DFT results

When Mg2HgTe3 in Pnnm is calculated with DFT-HSE06, the theoretical minimum direct band gap is 1.94 eV and the theoretical band gap with SOC is 1.66 eV.